First-principles data

Fe4CoAl2 (R-3m), (0001) surface, 5.8 Å film
functional: DFT (LDA)
density of states within about 0.2 eV of the Fermi level: 0.905 states/eV per atom
spin polarisation near the Fermi level: -10.24 %
largest spin moment on one atom: 2.453 μB

SrMg2Ag2Sn2 (10-10) surface (R-3m, No. 166), film thickness 5.4 Å
functional: r²SCAN+D3(BJ)
work function: 3.29 eV

Ba2GaBi5 (I4mm, No. 107)
functional: DFT-PBEsol
lattice constant a: 6.966 Å
lattice constant c: 10.54 Å

V2CoOs (P4/mmm, No. 123)
functional: hybrid DFT (HSE06)
net moment: 0.73 μB per atom

BaLaAuTe3 (Cmcm, No. 63), neutral Au_{La}, 36-site supercell, all Δμ = 0 relative to the elemental phases
functional: PET-OMAD-S (machine-learned potential)
defect formation energy: 4.79 eV

TiS (P63/mmc), N substituting for S, 1 in 18
functional: DFT-PBEsol
density of states within about 0.4 eV of the Fermi level: 0.567 states/eV per atom

Rb2NaScBr6 (I4/m), neutral Br vacancy (4-fold site), 30-atom cell
functional: DFT-PBEsol
net spin moment of the cell: 1 μB
largest spin moment on one atom: 0.358 μB

LiCl2 (P-1, No. 2)
functional: mTASK
computed gap between filled and empty levels: 3.928 eV